DFT results

transition-state theory on ωB97M-V//r2SCAN+rVV10 predicts that the ligand transfer F* + SnCl4 → Cl* + SnFCl3, which hands Cl to a top Si atom (originally bonded to 3 O and 1 F) on a-SiO<sub>2</sub> with an areal fluorine density of 4.1×10¹⁴ cm⁻² (A = 1.45 nm² per surface cell) (remark: r2SCAN+rVV10 missed its lab check on barriers; one patch of a glass that a learned potential made; the surface is metastable, as it has a lower form) has a log10 of the reaction rate per free site (s⁻¹) from the gas at 1 Torr and 150 °C of -12.6, a log10 of the reaction rate per free site (s⁻¹) from the gas at 1 Torr and 250 °C of -10.1, a log10 of the reaction rate per free site (s⁻¹) from the gas at 1 Torr and 350 °C of -8.4, a log10 of the rate coefficient in s⁻¹ for crossing the activation barrier from the adsorbed state, 150 °C of -7.9, a log10 of the rate coefficient in s⁻¹ for crossing the activation barrier from the adsorbed state, 250 °C of -4.2 and a log10 of the rate coefficient in s⁻¹ for crossing the activation barrier from the adsorbed state, 350 °C of -1.7.

r2SCAN ΔSCF gives a vacancy on the fluorine sublattice next to a sodium-for-calcium substitution (V<sub>F</sub>–Na<sub>Ca</sub>) in fluorite CaF<sub>2</sub> (charge 0, atom: Ca with 7 F at 2.27 to 2.33 Å, 2.5 Å from the defect) (remark: such values missed their lab check, which had only other elements) a Ca 2p core-level shift relative to the perfect crystal of -0.01 eV, a Ca 2p BE shift due to initial-state effects, relative to the perfect lattice of -0.01 eV and a ΔE<sub>B</sub>(Ca 2p) due to final-state effects (vs. the pristine host) of 0.00 eV.

r²SCAN gives Ti substituting for Al at the Σ5 (210)[001] symmetric tilt grain boundary in CsCl-type NiAl (one solute atom per 0.73 nm²) (remark: not checked against measurements; the host has moments that may be an artifact) a change in ideal work of separation per segregant atom, Rice-Wang thermodynamic model, segregant remaining at its as-fractured site (negative if embrittling) of 0.67 eV, a ΔW<sub>sep</sub> per unit area, no solute redistribution after cleavage of 0.15 J m-2 and an as-cleaved fracture-surface segregation energy relative to substitutional solute in bulk NiAl (negative = attractive) of 0.00 eV.

rev-vdW-DF2 gives the band of the bend of OH bonded to two Hf (the 2nd highest in wavenumber of 4 such; one mode per cell) at the reacting site after the step O-H* + Si(nPr)Cl3 → O-Si(nPr)Cl2* + HCl on hydroxylated monoclinic HfO2(-111), with 2.3 terminal OH and 2.3 bridging OH per nm² (1.3 nm² cell) (remark: not checked against measurements; the product may have lower forms) an infrared intensity I<sub>⊥</sub> (per cell, field perpendicular to the surface plane) of 0.7 km/mol.

rev-vdW-DF2 gives the reaction N2H4* → 2 NH2* on Rh(211) precovered with 1.7 hfac per nm² (1.78 nm² cell, hfac: hexafluoroacetylacetonate) (remark: the layer has a lower arrangement that the search missed; the search may have missed a lower arrangement of the layer) a stretched N–N distance of the dissociating bond in the transition state of 2.08 angstrom, a TS imaginary mode frequency with a frozen slab (absolute value) of 243 cm⁻¹, a transition-state net Bader charge of the adsorbate of -0.01 e and a zero-point vibrational energy correction to the forward reaction barrier of -0.15 eV.

LDA on r2SCAN+rVV10 geometries gives a vacuum-separated ZrO<sub>2</sub> (100) slab containing 6 cation planes and constructed from the cubic structure (space group Fm-3m) (2 H<sub>2</sub>O adsorbed on each surface per 26 Å² cell) (remark: not checked against measurements; the film left that phase as it relaxed, and what it became depends on the search) a slab energy in excess of the bulk crystal and free H<sub>2</sub>O at 0 K, divided by the total area of both surfaces of -0.848 J m-2 and an E<sub>rel</sub> w.r.t. monoclinic P21/c bulk and H<sub>2</sub>O(g) at 0 K of -132.6 meV per cation.

r²SCAN gives an O atom (bonded to 1 In and 3 Zn; 2.54 Å from the defect) at interstitial H (charge -1; as a hydroxyl; nearest metals Zn at 2.3 Å, Zn at 2.4 Å, Zn at 2.5 Å, In at 2.5 Å and Zn at 2.8 Å) in amorphous In-Ga-Zn-O (In:Ga:Zn = 5:1:6) (remark: not checked against measurements; a learned potential made the glass; it may ionize in a larger cell; metals trap two of the electrons, and in HSE06 such forms are almost never as stable as charge +1; without the cell's charged background, about 0.2 eV higher per unit of positive charge; with the core hole its sign may differ) an initial-state O 1s core-level binding energy shift relative to the O average in the defect-free film of -0.05 eV and an O 1s binding energy shift in the initial-state approximation, relative to the same atom without the defect of 0.04 eV.

HSE06 gives vanadium on In's site in free-standing monolayer InSe (remark: such sites, shapes and spins missed their lab check) a net magnetic moment from spin at q = -1 of 3 μ_B, a nearest-neighbour V–Se distance in charge state -1 of 2.56 angstrom and a net atomic charge of V from Bader analysis, charge state -1 of 1.14 e.